Calculated properties

* ordered Ta₂.₅Nb₀.₅CN₂ in No. 38: r2SCAN formation enthalpy -1.05 eV/atom
* Mg₂Cd₄SeTe₅ in No. 156: SCAN (remark: doubtful: it includes the strain energy of another functional's geometry) formation enthalpy -0.69 eV/atom
* Ge₄MgSSe₄ in No. 160: HSE06 formation enthalpy -0.40 eV/atom
* TaAg2In in P2/m: HSE06 formation enthalpy 0.26 eV/atom
* AgAuSn₄ intermetallic in No. 123: PET-OMat-S (machine-learned potential) formation enthalpy -0.05 eV/atom
* scandium yttrium aluminum nitride (Sc₂YAl₂N₅) in No. 160: LDA (remark: doubtful: it includes the strain energy of another functional's geometry) formation enthalpy -1.90 eV/atom
* SrMg2AsP in P-3m1, 2 + 2 superlattice: LDA (remark: doubtful: it includes the strain energy of another functional's geometry) formation enthalpy -1.00 eV/atom
* lanthanum tantalum silicide (LaTaSi) in No. 129: PET-OMAD-S (machine-learned potential) formation enthalpy -0.53 eV/atom
* HfPdAuGa in F-43m: vdW-DF2 formation enthalpy -0.43 eV/atom
* potassium thallium lithium iodide (KTlLi₃I₅) in No. 8: r2SCAN formation enthalpy -1.43 eV/atom
* Ga₇P₆Sb in No. 160: r2SCAN formation enthalpy -0.44 eV/atom
* scandium thallium indium telluride (Sc₃Tl₂InTe₆) in No. 12: HSE06 formation enthalpy -1.07 eV/atom